Sc5AlN6 [R32, rhombohedral] by PET-OMAD-S (machine-learned potential) → bulk modulus 167 GPa
CaSrZr2O6 [Pmm2, orthorhombic] by GGA-PBE → bulk modulus 117 GPa
RbBiO3 [Pm-3m, cubic] by r²SCAN → bulk modulus 103 GPa
LaYAl2O6 [P4/mmm, tetragonal] by MACE-MPA-0 (machine-learned potential) → bulk modulus 194 GPa
diamond-cubic silicon, at 8 GPa by TPSS → bulk modulus 125 GPa; vs measured: Si (Fd-3m) at ambient pressure: bulk modulus 98 GPa (isothermal)
CsWN2F [P4/mmm, tetragonal] by PET-MAD-S 1.6 (machine-learned potential) → bulk modulus 143 GPa
SrCdF4 [P4/mmm, tetragonal] by PET-MAD-S 1.6 (machine-learned potential) → bulk modulus 90 GPa
zirconium mononitride [Fm-3m, cubic], on the lattice of TiN by GGA-PBEsol → bulk modulus 665 GPa; vs measured: unstrained ZrN (cubic rocksalt, Fm-3m): bulk modulus 249 GPa